Calculated properties

[ωB97X-D3(BJ)] the reactant complex of the gas-phase protolysis WCl5 + (CH3)2NNH2 → W(CH3N(CH3)NH)Cl4 + HCl, doublet: W–Cl distance (bond broken in the reaction) = 2.28 Å, Mayer bond order of the reaction's scissile W–Cl bond = 1.12, H–N distance (bond broken in the reaction) = 1.02 Å, Mayer bond order of the reaction's scissile H–N bond = 0.94, W–N separation for the bond created by the reaction = 2.29 Å, Mayer bond order of the W–N bond formed in the reaction = 0.51
[ωB97X-V] the transition state of the gas-phase silylation WOCl4 + SiH2Cl2 → WO(SiHCl2)Cl3 + HCl, singlet path: d(W–Cl) of the breaking bond = 2.66 Å, MBO of the breaking W–Cl bond = 0.51, d(H–Si) of the breaking bond = 1.83 Å, MBO of the breaking H–Si bond = 0.31, distance between the W and Si atoms of the bond being made = 2.87 Å, W–Si Mayer bond order (forming bond) = 0.49
[ωB97X-D3(BJ)] activated complex in the gas-phase protolytic reaction between WO2Cl2 and N2H4 that yields WO2(NH2NH)Cl and HCl, S = 0 pathway: d(W–Cl) of the breaking bond = 2.98 Å, MBO of the breaking W–Cl bond = 0.24, d(H–N) of the breaking bond = 1.43 Å, MBO of the breaking H–N bond = 0.26, distance between the W and N atoms of the bond being made = 2.06 Å, W–N Mayer bond order (forming bond) = 1.08
[ωB97X-D3(BJ)] the gas-phase ligand exchange WCl6 + Al(C2H5)3 → W(C2H5)Cl5 + Al(C2H5)2Cl: length of the reacting W–Cl bond in the first reactant = 2.27 Å, Mayer bond order of the reacting W-Cl bond in the first reactant = 1.17, Hirshfeld atomic charge on tungsten in reactant 1 = 0.57 e, length of the reacting Al–C bond in the second reactant = 1.96 Å, Mayer bond order of the reacting Al-C bond in the second reactant = 1.03, Al Hirshfeld charge (reactant 2) = 0.57 e
[ωB97X-D3(BJ)] gas-phase association complex of WCl5 and SiF(OH)(OSiH3)2 preceding formation of W(OSiF(OSiH3)2)Cl4 with loss of HCl, doublet; second reactant: a molecular model of a silanol beside a fluoride; surface modeled: silica: W–Cl distance (bond broken in the reaction) = 2.31 Å, Mayer bond order of the reaction's scissile W–Cl bond = 1.06, H–O distance (bond broken in the reaction) = 0.97 Å, Mayer bond order of the reaction's scissile H–O bond = 0.89, W–O separation for the bond created by the reaction = 2.20 Å, Mayer bond order of the W–O bond formed in the reaction = 0.37
[ωB97X-D3(BJ)] insertion reaction WOCl4 + SiF2 → WO(SiClF2)Cl3 in the gas phase: W···Cl distance for the cleaved bond in the product = 3.63 Å, Mayer bond order (MBO) of the cleaved W–Cl bond in the product = 0.06, length of the newly formed W–Si bond in the product = 2.55 Å, Mayer bond order of the new W-Si bond in the product = 0.86, length of the newly formed Si–Cl bond in the product = 2.03 Å, Mayer bond order of the new Si-Cl bond in the product = 1.21
[ωB97X-D3(BJ)] transition state for the protolysis reaction WCl6 + HN(CH3)2 → W(N(CH3)2)Cl5 + HCl in the gas phase, S = 0 pathway: d(W–Cl) of the breaking bond = 3.51 Å, MBO of the breaking W–Cl bond = 0.27, d(H–N) of the breaking bond = 1.14 Å, MBO of the breaking H–N bond = 0.60, distance between the W and N atoms of the bond being made = 2.18 Å, W–N Mayer bond order (forming bond) = 0.72
[ωB97X-D3(BJ)] insertion reaction WCl5 + SiCl2 → W(SiCl3)Cl4 in the gas phase: W···Cl distance for the cleaved bond in the product = 4.01 Å, Mayer bond order (MBO) of the cleaved W–Cl bond in the product = 0.03, length of the newly formed W–Si bond in the product = 2.49 Å, Mayer bond order of the new W-Si bond in the product = 0.86, length of the newly formed Si–Cl bond in the product = 2.02 Å, Mayer bond order of the new Si-Cl bond in the product = 1.27